crystal, symmetry, theory, result
NpBr₃·6H₂O, No. 13, r²SCAN+rVV10, "electrons per atom (filled shells, Np 6d) 1.1; band centre from the valence band top (filled shells, Np 6d) -5.70 eV; electrons per atom (filled shells, Np 5f) 4.2; band centre from the valence band top (filled shells, Np 5f) -0.10 eV; electrons per atom (filled shells, O 2p) 4.9; band centre from the valence band top (filled shells, O 2p) -6.81 eV"
Li3NdSb2, P-3m1, DFT-r2SCAN, states at Fermi level with spin-orbit coupling 0.03 per eV per atom
V₃Cr₃Mn₂, No. 47, DFT-r2SCAN, "electrons per atom (filled shells, V 3d) 3.9; band centre from the Fermi level (filled shells, V 3d) -1.73 eV; electrons per atom (filled shells, Cr 3d) 5.1; band centre from the Fermi level (filled shells, Cr 3d) -2.00 eV; electrons per atom (filled shells, Mn 3d) 5.8; band centre from the Fermi level (filled shells, Mn 3d) -2.44 eV"
Ca4AlSi3, Pmm2, DFT-r2SCAN, colour CIELAB (L*) 70; colour CIELAB (a*) -4; colour CIELAB (b*) -1; colour CIELAB (C*) 4
Zr₂ON₂, No. 1, DFT-r2SCAN, electron mass (at 3° from [011]) 0.61 m_e; electron mass (at 2° from [110]) 0.77 m_e; electron mass (at 2° from [101]) 0.79 m_e
ZrMnSi, No. 189, r²SCAN+SOC, magnetic anisotropy constant -0.26 MJ/m³; magnetic anisotropy energy -0.078 meV per magnetic atom; spin magnetisation 0.64 T
Ca₂Pd₄As₃P, No. 115, DFT-r2SCAN, bulk modulus 105 GPa
ScAuAs₂, No. 129, DFT-r2SCAN, interband ε2 (0.5 eV) 32; interband ε2 (0.75 eV) 26; interband ε2 (1 eV) 22; interband ε2 (1.25 eV) 23; interband ε2 (1.5 eV) 24; interband ε2 (2 eV) 21